Computed values

- carbon in Fd-3m, As<sub>C</sub> center, spin-polarized, total moment 0 μB at charge state +1 and 1 μB at charge state 0: DFT-HSE06 (remark: from an extrapolated curve; such barriers missed their lab check, and real ones can be far lower) classical capture barrier from the configuration-coordinate curves (electron capture at charge +1) 0.07 eV
- Pca2₁ ZrO<sub>2</sub> with 3.12% Y on cation sites and 1.56% F on anion sites, fully relaxed, one Zr<sub>31</sub>YO<sub>63</sub>F SQS, uniform shift-across (SA) switching path through Pbcm, O passing through the cation planes: DFT-r2SCAN (remark: the same calculation in r2SCAN+rVV10 missed its lab check; real films switch at far lower fields) intrinsic coercive field from the path's steepest slope (forward) 14.4 MV/cm, intrinsic coercive field from the path's steepest slope (backward) 14.5 MV/cm
- Si solute at the fcc Rh Σ5 (001) twist grain boundary, Γ = 1/0.72 atoms/nm²: RPBE (remark: only its sign in r2SCAN was checked against measurements) Rice-Wang change in the work of separation per solute atom (negative if embrittling) (solute left where the cleavage finds it) 0.08 eV
- reaction Ir(EtCp)(cod)* → Ir(EtCp)* + cod* on Al/Ir-terminated IrAl(110), cod: 1,5-cyclooctadiene: r²SCAN+rVV10//rev-vdW-DF2 (remark: the same calculation in rev-vdW-DF2 missed its lab check; the path may rise further; only an estimate, as no saddle converged) activation barrier from the adsorbed reactant 1.06 eV, energy of the transition state relative to the gas-phase reactant -0.09 eV
- thermal ALD of RuAl on Al-terminated RuAl(100) from Ru(C6H6)(chd), then Al(CH3)3, doses: 10 Pa for 2 s then 100 Pa for 10 s, with 5 s purges, chd: 1,3-cyclohexadiene: a mean-field microkinetic model on rev-vdW-DF2 (worse than guessing on published processes) (remark: this model missed its lab check; growth from the precursor alone may be false; the model has no sink for the precursor's carbon, so any that stays limits growth; no growth of RuAl, with solid C favoured; that may be false, as this functional puts deposition too far uphill) net Al growth per cycle (100 °C) 0.00 atoms/nm², net Ru growth per cycle (100 °C) 0.00 atoms/nm²
- unsupported (101) slab of rutile SnO<sub>2</sub> (space group P42/mnm) containing 6 cation layers, clean surface: r²SCAN+rVV10 (remark: not checked against measurements) effective coordination number in cation layer 1 (counted from the surface, mean of both faces) 4.8, effective coordination number in cation layer 2 (counted from the surface, mean of both faces) 6.0, effective coordination number in cation layer 3 (counted from the surface, mean of both faces) 6.0
- tetragonal (P42/nmc) ZrO2 with Sr on 3.12% of the cation sites and compensating vacancies on 1.56% of the O sites, clamped to the polar phase's (001) plane at -2% biaxial strain, in its own lowest orientation, one quasi-random Zr31SrO63 cell: DFT-PBEsol (remark: not checked against measurements) mean optical permittivity 5.51
- H<sub>2</sub>O elimination from gaseous TaCl<sub>5</sub>(OH<sub>2</sub>)⁺ yielding TaCl<sub>5</sub>⁺: ωB97M-V//ωB97X-D3(BJ) (remark: not checked against measurements) dissociation energy at 0 K 1.22 eV